Simulation summary

We ran WC on NaCl-type CaSe and found that its direction-averaged hole mass mh (harmonic mean) is 0.379 m₀. When CsCl-type CsBr (at a pressure of 4 GPa) is calculated with r2SCAN+D3(BJ), the direction-averaged hole mass mh (harmonic mean) is 0.911 m₀. We ran DFT-r2SCAN on Ruddlesden-Popper TiSr2O4 (-3% biaxial strain in (001), no Poisson relaxation) and found that its direction-averaged hole mass mh (harmonic mean) is 1.407 m₀, its strain energy per atom is 29.49 meV per atom and its ⟨σ∥⟩ (tension positive) is -12.13 GPa. Measurements on unstrained Cu2O (Pn-3m) find a hole mass of 0.58 m_e (cyclotron resonance). When cuprite (Cu2O) ((001)-plane biaxial strain: -1.5%) is calculated with rev-vdW-DF2, the direction-averaged hole mass mh (harmonic mean) is 0.413 m₀, the strain energy per atom is 0.893 meV per atom and the ⟨σ∥⟩ (tension positive) is -0.698 GPa. We ran rSCAN on yttrium aluminum nitride (YAlN2) (#156) (+2% biaxial strain in (0001), no Poisson relaxation) (remark: doubtful) and found that its direction-averaged hole mass mh (harmonic mean) is 3.036 m₀. We ran DFT-PBE on AlBP2 (#115) (cell parameters taken from GaBP2) and found that its direction-averaged hole mass mh (harmonic mean) is 0.322 m₀. When HfSiC2 (#156) (+3% [1-100] uniaxial strain, lateral dimensions fixed) is calculated with rSCAN (remark: doubtful), the direction-averaged hole mass mh (harmonic mean) is 2.203 m₀. When aluminum nitride (AlN) (+1.5% uniaxial strain parallel to [1-100]) is calculated with DFT-PBEsol, the direction-averaged hole mass mh (harmonic mean) is 0.670 m₀, the strain energy per atom is 2.269 meV per atom and the uniaxial tensile stress (negative in compression) is 4.749 GPa. We ran GLLB-SC on wurtzite MgS (P63mc) and found that its direction-averaged hole mass mh (harmonic mean) is 0.789 m₀. When AgNCO (#160) (cell parameters taken from NaNCO) is calculated with DFT (LDA), the direction-averaged hole mass mh (harmonic mean) is 1.009 m₀. We ran GLLB-SC on fluorite CdF2 (at a pressure of 10 GPa) and found that its direction-averaged hole mass mh (harmonic mean) is 2.227 m₀. When TiSiC2 (#156) is calculated with DFT-r2SCAN, the direction-averaged hole mass mh (harmonic mean) is 0.395 m₀. We ran DFT-r2SCAN on MgPb2Se2Te (#139) and found that its direction-averaged hole mass mh (harmonic mean) is 0.270 m₀. We ran DFT-r2SCAN on Al2GaN3 (Immm) and found that its direction-averaged hole mass mh (harmonic mean) is 0.718 m₀. When cubic perovskite HgCsF3 (at a pressure of 2.5 GPa) is calculated with DFT-PBEsol (remark: doubtful), the direction-averaged hole mass mh (harmonic mean) is 0.799 m₀. When scandium gallium aluminum nitride (ScGaAl2N4) (#99) is calculated with DFT-r2SCAN, the direction-averaged hole mass mh (harmonic mean) is 0.353 m₀. When Ga3P2Sb (I-4m2) is calculated with DFT-PBEsol, the direction-averaged hole mass mh (harmonic mean) is 0.121 m₀. In experiments on unstrained ZnS (zincblende, F-43m), the hole mass is 0.59 m_e (300 K). We ran DFT-PBE on zincblende ZnS (#216) ((001)-plane biaxial strain: +3%) and found that its direction-averaged hole mass mh (harmonic mean) is 0.367 m₀, its strain energy per atom is 9.470 meV per atom and its ⟨σ∥⟩ (tension positive) is 2.435 GPa. We ran PBEsol+D3(BJ) on zinc-blende BP (F-43m) (+2.4% biaxial strain in the (001) plane) and found that its direction-averaged hole mass mh (harmonic mean) is 0.260 m₀, its strain energy per atom is 15.29 meV per atom and its ⟨σ∥⟩ (tension positive) is 8.819 GPa. When wurtzite GeC (P63mc) (at 4.5 GPa) is calculated with DFT-PBEsol, the direction-averaged hole mass mh (harmonic mean) is 0.471 m₀. In experiments on InP (F-43m) at ambient pressure, the hole mass is 0.42 m_e (density-of-states). When indium phosphide (InP) (at a pressure of 2 GPa) is calculated with DFT-PBE, the direction-averaged hole mass mh (harmonic mean) is 0.121 m₀. When tetragonal BaO2 (at a pressure of 2.5 GPa) is calculated with PBE+D3(BJ), the direction-averaged hole mass mh (harmonic mean) is 2.838 m₀. Measurements on C (diamond, Fd-3m) find a hole mass of 1.1 m_e (single crystal, effective mass from Hall data, natural p-type, Hall measurements). We ran DFT-PBE on cubic diamond (C) ((001)-plane biaxial strain: -1%) and found that its direction-averaged hole mass mh (harmonic mean) is 0.340 m₀, its strain energy per atom is 4.171 meV per atom and its ⟨σ∥⟩ (tension positive) is -11.89 GPa. Experimentally, GaP (F-43m) has a hole mass of 0.6 m_e (weighted average), a shear modulus of 56.5 GPa, a Young's modulus of 140 GPa, a C11 of 141.2 GPa (zincblende, single crystal, 300 K, n-type, 1-8e16 cm-3) and a C12 of 62.53 GPa (single crystal, 300 K). When gallium phosphide (GaP) is calculated with DFT-PBEsol, the direction-averaged hole mass mh (harmonic mean) is 0.207 m₀, the modulus of rigidity (Hill average) is 53.06 GPa, the Young's modulus E in the Hill approximation is 131.9 GPa, the single-crystal elastic constant C11 is 134.9 GPa and the single-crystal elastic constant C12 is 60.72 GPa. When gallium aluminum antimonide (GaAl3Sb4) (#121) is calculated with DFT-PBEsol, the direction-averaged hole mass mh (harmonic mean) is 0.139 m₀. When ScAgSe2 (P-3m1) (-0.75% biaxial strain in the (0001) plane) is calculated with DFT-PBEsol, the direction-averaged hole mass mh (harmonic mean) is 0.232 m₀, the strain energy per atom is 0.918 meV per atom and the ⟨σ∥⟩ (tension positive) is -0.901 GPa. When 2H delafossite GaCuO2 is calculated with DFT-r2SCAN (remark: doubtful), the direction-averaged hole mass mh (harmonic mean) is 3.496 m₀. When half-Heusler NiScSb (#216) (at a pressure of 5 GPa) is calculated with DFT-r2SCAN, the direction-averaged hole mass mh (harmonic mean) is 0.332 m₀. When antifluorite Li2Se ((001)-plane biaxial strain: +1.5%) is calculated with DFT (LDA), the direction-averaged hole mass mh (harmonic mean) is 0.535 m₀, the strain energy per atom is 1.701 meV per atom and the ⟨σ∥⟩ (tension positive) is 1.187 GPa. We ran rSCAN on rocksalt NaH and found that its direction-averaged hole mass mh (harmonic mean) is 1.527 m₀. When antifluorite Li2Te is calculated with DFT-PBE, the direction-averaged hole mass mh (harmonic mean) is 0.472 m₀. When ScInN2 (P4/nmm) (2 + 2 superlattice) is calculated with DFT-PBEsol, the direction-averaged hole mass mh (harmonic mean) is 0.500 m₀, the modulus of rigidity (Hill average) is 122.1 GPa, the Young's modulus E in the Hill approximation is 302.8 GPa, the ν_VRH is 0.240, the vL (polycrystal) is 7.373 km/s and the S-wave velocity of the polycrystalline material is 4.312 km/s.